## amorphous InGaZnO4 of low density (4.75 g/cm³), In atom (bonded to 5 O; 3.66 Å from the defect) at an O vacancy holding one H (charge +1; as H on metal; the missing O was bonded to 2 In and 1 Ga; nearest metals Ga at 1.9 Å, In at 2.1 Å, In at 2.5 Å, Ga at 3.3 Å and In at 3.7 Å)
r2SCAN meta-GGA results
remark: such values missed their lab check, which had only other elements; a learned potential made the glass
quadrupole coupling C_Q of ¹¹⁵In: 102 MHz
field-gradient asymmetry η: 0.23

## amorphous In-Ga-Zn oxide (In:Ga:Zn = 1:1:4), In atom (with a share of the trapped electrons; neighbours O at 2.04, 2.17, 2.28 and 2.33 Å; nearest metal In at 2.77 Å; 4.16 Å from the defect) at interstitial H (charge -1; as a hydroxyl; nearest metals Ga at 2.5 Å, Zn at 2.7 Å, In at 2.8 Å, Ga at 3.4 Å and Zn at 3.6 Å)
HSE06 on r2SCAN geometries results
remark: such values missed their lab check, which had only other elements; a learned potential made the glass; metals trap two of the electrons, and in HSE06 such forms are almost never as stable as charge +1; includes a lasting rearrangement of the glass
quadrupole coupling C_Q of ¹¹⁵In: -326 MHz
field-gradient asymmetry η: 0.19

## amorphous mixed oxide of indium, gallium and zinc in the atomic proportions 5:1:3, In atom (bonded to 5 O; 3.59 Å from the defect) at an O vacancy holding one H (charge +1; as H on metal; the missing O was bonded to 3 In and 1 Ga; nearest metals Ga at 1.8 Å, In at 2.2 Å, In at 2.3 Å, In at 2.3 Å and In at 3.4 Å)
LAK on r2SCAN geometries results
remark: such values missed their lab check, which had only other elements; a learned potential made the glass
quadrupole coupling C_Q of ¹¹⁵In: -344 MHz

## amorphous In-Ga-Zn oxide (In:Ga:Zn = 5:1:6), In atom (bonded to 6 O at 2.12 to 2.26 Å), defect-free, quenched sample 4
LAK on r2SCAN geometries results
remark: such values missed their lab check, which had only other elements; a learned potential made the glass
quadrupole coupling C_Q of ¹¹⁵In: -166 MHz

## amorphous In-Ga-Zn oxide (In:Ga:Zn = 4:2:3), In atom (bonded to 6 O; 3.33 Å from the defect) at an O vacancy holding one H (charge +1; as H on metal; the missing O was bonded to 2 In and 2 Ga; nearest metals Ga at 1.8 Å, Ga at 2.1 Å, In at 2.5 Å, In at 2.5 Å and Zn at 3.2 Å)
r2SCAN meta-GGA results
remark: such values missed their lab check, which had only other elements; a learned potential made the glass
quadrupole coupling C_Q of ¹¹⁵In: -262 MHz
field-gradient asymmetry η: 0.39

## amorphous mixed oxide of indium, gallium and zinc in the atomic proportions 2:1:1, In atom (bonded to 5 O; 2.96 Å from the defect) at interstitial H (charge -1; as H on metal; nearest metals Zn at 1.6 Å, Ga at 1.8 Å, In at 3.0 Å, In at 3.2 Å and Zn at 3.3 Å)
HSE06 on r2SCAN geometries results
remark: such values missed their lab check, which had only other elements; a learned potential made the glass; usually not the lowest form at this charge
quadrupole coupling C_Q of ¹¹⁵In: 280 MHz

## amorphous In-Ga-O with In:Ga = 3:1, In atom (bonded to 5 O; to 6 O without the defect; 2.28 Å from the defect) at an O vacancy (charge 0; the missing O was bonded to 4 In; nearest metals In at 1.9 Å, In at 2.1 Å, In at 2.3 Å, In at 3.0 Å and Ga at 3.2 Å)
r2SCAN meta-GGA results
remark: such values missed their lab check, which had only other elements; a learned potential made the glass; it may ionize in a larger cell
quadrupole coupling C_Q of ¹¹⁵In: 119 MHz
field-gradient asymmetry η: 0.82

## amorphous mixed oxide of indium, gallium and zinc in the atomic proportions 10:1:1, In atom (bonded to 5 O; 3.88 Å from the defect) at interstitial H (charge -1; as H on metal; nearest metals In at 1.7 Å, In at 2.2 Å, Zn at 2.3 Å, Zn at 3.4 Å and In at 3.5 Å)
LAK on r2SCAN geometries results
remark: such values missed their lab check, which had only other elements; a learned potential made the glass; usually not the lowest form at this charge; includes a lasting rearrangement of the glass; the sign means little, as η is near 1
quadrupole coupling C_Q of ¹¹⁵In: -76 MHz